DFT results

strontium tungstate (SrWO₄) [C2/c], Lu dopant on a Sr site, 1 in 4 by r²SCAN => net spin moment of the cell 1 μB
YMnNiGe₂ [I-4m2] by SevenNet-0 (machine-learned potential) => shear modulus (Hill average) 31.95 GPa, Young's modulus (Hill average) 87.38 GPa, elastic constant C11 152.5 GPa, elastic constant C12 91.37 GPa, elastic constant C13 89.94 GPa, elastic constant C33 142.1 GPa
In₂NP [P3m1], S dopant on a P site (site 1 of 2), 1 in 8 by MACE-MPA-0 (machine-learned potential) => substitution energy -0.76 eV
K₂CaSn₂S₄ [C2/m] by HSE06 => lattice constant a 16.25 Å, lattice constant b 4.061 Å, lattice constant c 10.69 Å, density 2.828 g/cm³, mean distance to the nearest neighbour 2.705 Å, β of the conventional cell 126.3 °
Nb₂IrRh [P4/mmm], Ni dopant on a Rh site, 25% Ni by HSE06 => density of states within about 0.4 eV of the Fermi level 0.654 states/eV per atom
copper aluminum disulfide (CuAlS₂) [P-4m2], Co dopant on a Cu site, 1 in 16 by HSE06 (remark: doubtful: it includes the strain energy of another functional's geometry) => substitution energy 0.16 eV
Mg₅PdZn₂ [Fmmm], neutral missing Pd atom, 32-atom cell by v2-sregTM => density of states within about 0.4 eV of the Fermi level 0.325 states/eV per atom
Cd₃PtAu₂ [P4/mmm] by SCAN => density of states within about 0.4 eV of the Fermi level 0.292 states/eV per atom
YMn₃Al₄O₁₂ [Im-3] by PBEsol (remark: not the ground state) => largest spin moment on one atom 3.341 μB, Poisson's ratio (Hill average) 0.246, longitudinal speed of sound in a polycrystal 9.009 km/s, transverse speed of sound in a polycrystal 5.226 km/s, elastic Debye temperature 824.8 K
La₂NiTiO₆(11-20) surface [R-3], 11.1 Å film by HSE06 (remark: not the ground state) => largest spin moment on one atom 1.730 μB
rubidium tetrachlorochromate(II) (Rb₂CrCl₄) [I4/mmm], (100) surface plane, 5.0 Å film by PBEsol => magnetic moment 0.57 μB/atom
Zr₃S(100) surface [I-4], 10.7 Å film by HSE06 => work function 3.27 eV
ScPdZn4 [F-43m], neutral Pd vacancy, 24-atom cell by r²SCAN => mean outward shift of the defect site's first shell of neighbours -0.028 Å, largest shift of a host atom 0.113 Å
Ba2Ag4BiAs3 [P-4m2], neutral Ag-on-As antisite (4-fold site), 30-atom cell, from the pure elements by r²SCAN (remark: doubtful) => formation energy 0.17 eV
Ca₆NbO₈ [I4/mmm], neutral missing O atom (6-fold site), 30-atom cell by r²SCAN => density of states within about 0.4 eV of the Fermi level 0.406 states/eV per atom
Ba3Au2Ge4 [C2/m], (110) surface, 8.3 Å film by TM => work function 3.04 eV
chalcopyrite zinc silicon phosphide [I-42d], Pt dopant on a Zn site, 1 in 8 by PBEsol (remark: doubtful) => calculated widest gap near the Fermi level 0.743 eV [lab value: undoped ZnSiP2 (chalcopyrite, I-42d): band gap 2.07 eV (298 K, pseudodirect, possibly indirect)]
Pb₇S₃Se₄ [C2/m], neutral Se antisite on the S site (site 2 of 2), 28-atom cell by HSE06 => calculated widest gap near the Fermi level 0.795 eV, calculated gap between filled and empty levels 0.795 eV
Sc₆SiSe₅, (010) slab, about 12 Å thick ({110} on the underlying cubic axes), with Al for the outermost Sc by PBEsol => density of states within about 0.2 eV of the Fermi level 0.334 states/eV per atom
Ag₂AlTeSe₄ [P1], Ge dopant on an Al site, 1 in 4 by LDA => density of states within about 0.4 eV of the Fermi level 0.388 states/eV per atom
rock-salt magnesium oxide by r²SCAN => median energy of the optical transitions 12.49 eV
Co₄GaSe₈ [I-4m2], Te dopant on a Se site (4-fold site), 1 in 16 by r²SCAN => substitution energy 0.61 eV
WCuAl(0001) surface [P3₁12], 8.5 Å film by PET-MAD-S 1.6 (machine-learned potential) => surface energy 1.77 J/m2
indium monotelluride (InTe) [C2/m], Sn dopant on an In site (site 2 of 3), 1 in 18 by PET-OMat-S+D3(BJ) (machine-learned potential) => substitution energy 0.49 eV